First-principles data

Crystal  System  Functional  Remark  Result
α-cristobalite SiO2 (101) with a trimethylsiloxy grafting density of 2.4 nm⁻² and a surface OH density of 2.4 nm⁻²  C atom (in a molecule with no bond to the surface; bonded to H and 2 C; one of 3 alike) of intact adsorbed pyridine, θ = 0.61 nm⁻²  PBEsol ΔSCF on r2SCAN+rVV10 geometries  its lab check passed, but had no case like this; one of several forms of this termination  E_B(C 1s) (adsorbate-free surface E_vac = 0, calibrated to one experimental line) 290.53 eV
hydroxylated m-ZrO2(-111) slab with 4.5 bridge-bonded OH per nm² of surface  C atom (bonded to 3 H and Si; one of 2 alike) of intact adsorbed SiMe2(NMe2)2, θ = 0.75 nm⁻²  PBEsol ΔSCF on r2SCAN+rVV10 geometries  its lab check passed, but had no case like this; a bond of the surface opens  E_B(C 1s) (adsorbate-free surface E_vac = 0, calibrated to one experimental line) 289.59 eV
bare W(110) slab  C atom (in C8H22MoN4; bonded to 3 H and N; one of 5 alike) of reacted Mo(NMe2)4 (split into C8H22MoN4 (on W) and 2 × H (on W)), θ = 0.88 nm⁻²  PBEsol ΔSCF on r2SCAN+rVV10 geometries  its lab check passed, but had no case like this; other products may be lower  C 1s BE (vs. E_F, one-point calibration to experiment) 285.14 eV
bare, unpassivated (100) TiN  C atom (bonded to 2 N, and to Ti of the surface) of intact adsorbed 1,3-dimethylimidazol-2-ylidene, θ = 0.86 nm⁻²  PBEsol ΔSCF on r2SCAN+rVV10 geometries  its lab check passed, but had no case like this; the hole is probably overscreened in this small cell  C 1s BE (vs. E_F, one-point calibration to experiment) 285.90 eV
amorphous HfO2 with 6.7 OH per nm²  C atom (bonded to 3 C) of intact adsorbed benzaldehyde, coverage 0.84 per nm²  r2SCAN ΔSCF on r2SCAN+rVV10 geometries  its lab check passed, but had no case like this; one small patch, and a learned potential made the glass  E_B(C 1s) (adsorbate-free surface E_vac = 0, calibrated to one experimental line) 290.16 eV
clean (0001)-oriented α-Al2O3 surface  C atom (bonded to 2 F and C, and to Al of the surface) of intact adsorbed hexafluorobutadiene, θ = 0.73 nm⁻²  r2SCAN ΔSCF on r2SCAN+rVV10 geometries  its lab check passed, but had no case like this  E_B(C 1s) (adsorbate-free surface E_vac = 0, calibrated to one experimental line) 293.01 eV
bare, unpassivated (110) RuAl  C atom (in C6H15O3Si; bonded to 3 H and C; one of 3 alike) of reacted Si(OEt)4 (split into C6H15O3Si (on Al and Ru) and C2H5O (on Al and Ru)), θ = 1.00 nm⁻²  PBEsol ΔSCF on r2SCAN+rVV10 geometries  its lab check passed, but had no case like this; other products may be lower  C 1s BE (vs. E_F, one-point calibration to experiment) 284.87 eV
Si(100)-(2×1) slab with one OH at the same end of every dimer in a row and one H at the opposite end  C atom (in C5H9N2, which has no bond to the surface; bonded to H, C and N; one of 2 alike) of reacted 1,3-dimethylimidazol-2-ylidene (turned into C5H9N2 (with H from the slab, with no bond to the surface)), θ = 0.85 nm⁻²  HSE06 ΔSCF on r2SCAN+rVV10 geometries  other products may be lower; less sure, as electrons probably drifted into a level that the hole pulls down  E_B(C 1s) (adsorbate-free surface E_vac = 0, calibrated to one experimental line) 291.79 eV
Ru(0001), with a full layer of H in fcc hollows  C atom (in C10H31N5Ta, which has no bond to the surface; bonded to 3 H and N; one of 10 alike) of reacted Ta(NMe2)5 (turned into C10H31N5Ta (with H from the slab, with no bond to the surface)), coverage 0.99 per nm²  PBEsol ΔSCF on r2SCAN+rVV10 geometries  its lab check passed, but had no case like this; other products may be lower; the hole is probably overscreened in this small cell; a charge-transfer final state, so the main line may lie higher  C 1s BE (vs. E_F, one-point calibration to experiment) 286.52 eV
0.5 ML O(3-fold hollow)/Mo(110)-(2×1)  C atom (in C6H6Mo; bonded to H, 2 C and Mo; one of 6 alike) of reacted Mo(C6H6)2 (split into C6H6Mo (on Mo and O) and C6H6 (with no bond to the surface)), θ = 0.89 nm⁻²  RPBE ΔSCF on r2SCAN+rVV10 geometries  its lab check passed, but had no case like this; other products may be lower  C 1s BE (vs. E_F, one-point calibration to experiment) 284.62 eV
bare Cu(111) slab  C atom (bonded to 3 H and C) of intact adsorbed EtOH, θ = 1.14 nm⁻²  RPBE ΔSCF on r2SCAN+rVV10 geometries  the hole is probably overscreened in this small cell  C 1s BE (vs. E_F, one-point calibration to experiment) 285.15 eV
β-Si3N4(0001) (6.0 NH2/nm², 6.0 NH/nm²)  C atom (in C4H12NSi; bonded to 2 H, N and C; one of 2 alike) of the adsorbed product of the step N-H* + SiH2(NEt2)2 → N-SiH2(NEt2)* + HNEt2, θ = 0.67 nm⁻²  HSE06 ΔSCF on r2SCAN+rVV10 geometries  its lab check passed, but had no case like this; the product may have lower forms  E_B(C 1s) (adsorbate-free surface E_vac = 0, calibrated to one experimental line) 289.99 eV
Ir(111), with a quarter layer of O in fcc hollows (2×2)  C atom (bonded to H, N and C; one of 2 alike) of intact adsorbed pyridine, coverage 0.98 per nm²  RPBE ΔSCF on r2SCAN+rVV10 geometries  its lab check passed, but had no case like this; at best metastable, as a reacted form is lower  C 1s BE (vs. E_F, one-point calibration to experiment) 284.85 eV
structurally distorted (100)-oriented cubic TaN with a bare surface  C atom (bonded to 3 H and C; one of 2 alike) of intact adsorbed iPrOH, θ = 0.65 nm⁻²  RPBE ΔSCF on r2SCAN+rVV10 geometries  its lab check passed, but had no case like this; the thin slab distorts; the surface is metastable, as it has a lower form; the slab is probably too thin, so it may be 0.4 eV off; the hole is probably overscreened in this small cell  C 1s BE (vs. E_F, one-point calibration to experiment) 286.23 eV
bare Pt(111) slab  C atom (in C9H9O3Ru; bonded to 2 H and C, and to Pt of the surface) of the adsorbed product of the step Ru(dmbd)(CO)3 → C9H9O3Ru* + H* (Ru(dmbd)(CO)3 dissociates at a C-H bond of one of the diene's methyls; dmbd = 2,3-dimethylbutadiene), θ = 0.94 nm⁻²  RPBE ΔSCF on r2SCAN+rVV10 geometries  its lab check passed, but had no case like this; the program warned about the relaxation's electronic state; the product may have lower forms  C 1s BE (vs. E_F, one-point calibration to experiment) 283.65 eV
gaseous propene  C atom (bonded to H and 2 C), isolated molecule  RPBE ΔSCF on r2SCAN+rVV10 geometries  -  C 1s core-electron binding energy (CEBE) relative to vacuum after calibration to a single measured line 290.70 eV; C 1s binding energy shift relative to C bonded to 4 H in gas-phase CH4 -0.14 eV
pristine Si0.5Ge0.5(100) with buckled dimers in a p(2×2) arrangement  C atom (in C2H5; bonded to 3 H and C) of reacted AlEt3 (split into C4H10Al (on Ge) and C2H5 (on Si)), θ = 0.82 nm⁻²  HSE06 ΔSCF on r2SCAN+rVV10 geometries  its lab check passed, but had no case like this; one random arrangement of the alloy; other products may be lower  E_B(C 1s) (adsorbate-free surface E_vac = 0, calibrated to one experimental line) 289.34 eV